Computed values

crystal & space group & system & functional & remark & result \\
\hline
ScZr4In & Cmmm & (010) surface, 7.1 Å film & PET-OMat-S (machine-learned potential) & doubtful & surface energy per unit area 1.6 J/m^2 \\
monoclinic C$_{4}$Ta$_{3}$Zr & C2/m, monoclinic & - & DFT (r2SCAN) & - & cell parameter a 10.61 Å; b-axis length 3.194 Å; c-axis length 5.540 Å; lattice angle β of the conventional cell 100.1 deg \\